initially clean monoclinic HfO2(-111) with 6.9 × 10¹⁴ O atoms per cm² replaced, each by 2 F atoms, reaction O(surface) + F2(g) → 2 F(surface) + 1/2 O2(g), periodic surface cell, 1.31 nm² in area by rev-vdW-DF2//r2SCAN+rVV10 (remark: not checked against measurements) => average ΔE of reaction over the coverage range from zero to the present coverage -4.64 eV
silicon (111), monolayer hydrogen-terminated (one H per top Si atom), after 7.8 H per nm² are replaced by bromine, reaction H(surface) + 1/2 Br2(g) → Br(surface) + 1/2 H2(g), periodic surface cell, 1.15 nm² in area by r2SCAN+rVV10 (remark: this method missed its lab check on metals) => average ΔE of reaction over the coverage range from zero to the present coverage -1.37 eV
H-covered Al(111) at a coverage of 7.3 H atoms/nm², starting from the clean surface, reaction H(g) → H(surface), periodic surface cell, 0.83 nm² in area by RPBE//r2SCAN+rVV10 (remark: r2SCAN+rVV10 missed its lab check; a rebuilt layer, which a real surface needn't reach) => average ΔE of reaction over the coverage range from zero to the present coverage -2.09 eV
Br-covered Cu(110) at a coverage of 11.2 Br atoms/nm², starting from the clean surface, reaction 1/2 Br2(g) → Br(surface), periodic surface cell, 0.72 nm² in area by RPBE//r2SCAN+rVV10 (remark: r2SCAN+rVV10 missed its lab check; a rebuilt layer, which a real surface needn't reach) => average ΔE of reaction over the coverage range from zero to the present coverage -1.03 eV, average reaction energy from 8.4 per nm² to this coverage -0.59 eV
O-covered Ru(10-10) at a coverage of 4.4 O atoms/nm², starting from the clean surface, reaction 1/2 O2(g) → O(surface), periodic surface cell, 0.92 nm² in area by rev-vdW-DF2//r2SCAN+rVV10 (remark: r2SCAN+rVV10 missed its lab check; r2SCAN+rVV10's magnetism here may be an artefact) => average ΔE of reaction over the coverage range from zero to the present coverage -2.93 eV, average reaction energy from 2.2 per nm² to this coverage -2.96 eV
rearranged form of bare β-Ga2O3(010), after replacing 7.3 O per nm² by S, reaction O(surface) + 1/2 S2(g) → S(surface) + 1/2 O2(g), 1.37 nm² cell by HSE06//r2SCAN+rVV10 (remark: not checked against measurements; a rebuilt layer, which a real surface needn't reach) => average ΔE of reaction over the coverage range from zero to the present coverage 0.86 eV
surface-fluorinated MgO(111) with an initial bridging F density of 13.1 nm⁻² and 2 additional F in place of each of 1.1 O per nm², reaction O(surface) + 2 HF(g) → 2 F(surface) + H2O(g), periodic surface cell, 0.92 nm² in area by rev-vdW-DF2//r2SCAN+rVV10 (remark: not checked against measurements; a rebuilt layer, which a real surface needn't reach) => average ΔE of reaction over the coverage range from zero to the present coverage -0.24 eV
S-covered Mo(110) at a coverage of 1.2 S atoms/nm², starting from the clean surface, reaction H2S(g) → S(surface) + H2(g), periodic surface cell, 0.84 nm² in area by RPBE//r2SCAN+rVV10 (remark: r2SCAN+rVV10 missed its lab check) => average ΔE of reaction over the coverage range from zero to the present coverage -2.52 eV
β-Si3N4(10-10) with 3.0 × 10¹⁴ Cl atoms/cm² adsorbed on the previously clean surface, reaction 1/2 Cl2(g) → Cl(surface), periodic surface cell, 1.32 nm² in area by RPBE//r2SCAN+rVV10 (remark: not checked against measurements; a rebuilt layer, which a real surface needn't reach) => average ΔE of reaction over the coverage range from zero to the present coverage -2.86 eV, average reaction energy from 1.5 per nm² to this coverage -2.73 eV
initially clean TiN(100) after adsorption of 22.4 O atoms per nm², reaction 1/2 O2(g) → O(surface), periodic surface cell, 0.71 nm² in area by r2SCAN+rVV10 (remark: not checked against measurements; a rebuilt layer, which a real surface needn't reach; the slab may be too thin) => average ΔE of reaction over the coverage range from zero to the present coverage -3.02 eV, average reaction energy from 16.8 per nm² to this coverage -2.22 eV
rearranged F-containing amorphous SiO2 after replacement of 1.4 O/nm² with 2 F each, reaction O(surface) + 2 HF(g) → 2 F(surface) + H2O(g), periodic surface cell, 1.45 nm² in area by rev-vdW-DF2//r2SCAN+rVV10 (remark: not checked against measurements; one patch of a glass that a learned potential made) => average ΔE of reaction over the coverage range from zero to the present coverage -1.13 eV, average reaction energy from 0.7 per nm² to this coverage -1.01 eV
anatase TiO2(101), initially without adsorbates, modified by swapping 1.7 O per square nanometre for 2 Br apiece, reaction O(surface) + 2 HBr(g) → 2 Br(surface) + H2O(g), periodic surface cell, 1.16 nm² in area by rev-vdW-DF2//r2SCAN+rVV10 (remark: not checked against measurements) => average ΔE of reaction over the coverage range from zero to the present coverage -0.92 eV, average reaction energy from 0.9 per nm² to this coverage -0.94 eV
bare buckled-dimer Ge(100), p(2×2) cell, following oxygen adsorption to 6.3 × 10¹⁴ cm⁻², reaction 1/2 O2(g) → O(surface), periodic surface cell, 1.28 nm² in area by rev-vdW-DF2//r2SCAN+rVV10 (remark: r2SCAN+rVV10 missed its lab check on metals; a rebuilt layer, which a real surface needn't reach) => average ΔE of reaction over the coverage range from zero to the present coverage -2.66 eV, average reaction energy from 3.1 per nm² to this coverage -2.70 eV
initially bare Si0.5Ge0.5(100), with buckled dimers (p(2×2)), after adsorbing 13.1 Br per nm², reaction Br(g) → Br(surface), 1.23 nm² cell by r2SCAN+rVV10 (remark: this method missed its lab check on metals; a rebuilt layer, which a real surface needn't reach; one random arrangement of the alloy) => average ΔE of reaction over the coverage range from zero to the present coverage -2.80 eV
initially bare AlN(10-10), after adsorbing 13.0 Cl per nm², reaction 1/2 Cl2(g) → Cl(surface), 0.93 nm² cell by rev-vdW-DF2//r2SCAN+rVV10 (remark: not checked against measurements; a rebuilt layer, which a real surface needn't reach) => average ΔE of reaction over the coverage range from zero to the present coverage -1.18 eV, average reaction energy from 8.6 per nm² to this coverage -0.49 eV